With DFT-r2SCAN, we obtain for GaAu5Cu6 (space group #65) a G of 32.8 GPa, a Young modulus of 91.8 GPa, a lateral contraction ratio ν of 0.40, a calculated density of 13.9 g/cm³, a bulk modulus under hydrostatic loading of 152 GPa and a universal anisotropy factor AU of 1.8. Calculations on Pd3Zr3Sb4 (space group #220) with DFT-r2SCAN yield a G of 48.8 GPa, a Young modulus of 129 GPa, a lateral contraction ratio ν of 0.32, a calculated density of 8.58 g/cm³, a bulk modulus under hydrostatic loading of 123 GPa and a universal anisotropy factor AU of 0.01. Calculations on C4H4CuN3O3 (space group #62) with r²SCAN+rVV10 yield a G of 12.8 GPa, a Young modulus of 32.7 GPa, a lateral contraction ratio ν of 0.28, a calculated density of 2.27 g/cm³, a bulk modulus under hydrostatic loading of 16.0 GPa and a universal anisotropy factor AU of 8.9. With DFT-r2SCAN, we obtain for V2CaK2O7 (space group #2) a G of 22.8 GPa, a Young modulus of 55.9 GPa, a lateral contraction ratio ν of 0.23, a calculated density of 2.87 g/cm³, a bulk modulus under hydrostatic loading of 31.5 GPa and a universal anisotropy factor AU of 1.2. Calculations on Zn2La3Sr (space group #123) with DFT-r2SCAN yield a G of 17.0 GPa, a Young modulus of 42.8 GPa, a lateral contraction ratio ν of 0.26, a calculated density of 5.30 g/cm³, a bulk modulus under hydrostatic loading of 29.0 GPa and a universal anisotropy factor AU of 0.34. Calculations on In8Ni4Y (space group #139) with DFT-r2SCAN yield a G of 43.7 GPa, a Young modulus of 114 GPa, a lateral contraction ratio ν of 0.31, a calculated density of 8.57 g/cm³, a bulk modulus under hydrostatic loading of 98.2 GPa and a universal anisotropy factor AU of 0.13. With DFT-r2SCAN, we obtain for GaZnCa6 (space group #139) a G of 17.8 GPa, a Young modulus of 43.2 GPa, a lateral contraction ratio ν of 0.21, a calculated density of 2.35 g/cm³, a bulk modulus under hydrostatic loading of 24.8 GPa and a universal anisotropy factor AU of 0.36. With DFT-r2SCAN, we obtain for PtSm2BaO5 (space group #127) a G of 62.2 GPa, a Young modulus of 163 GPa, a lateral contraction ratio ν of 0.31, a calculated density of 8.97 g/cm³, a bulk modulus under hydrostatic loading of 143 GPa and a universal anisotropy factor AU of 0.26.